Within MACE-MPA-0 (machine-learned potential), the hafnium vanadium phosphide HfVP in P-62m, no. 189 is found to have a volume of 15 Å³/atom.
Ge1 Si1 Sn3 in R3m, no. 160 was studied in HSE06 hybrid DFT, where its volume equals 29 Å³/atom.
the titanium gold gallium carbide Ti4AuGaC2 in P-6m2, no. 187 was studied in r2SCAN meta-GGA, where its volume equals 14 Å³/atom.
Within r2SCAN meta-GGA, CsCl-type PdIn (-1.6% [110] uniaxial strain) is found to have a volume of 17 Å³/atom.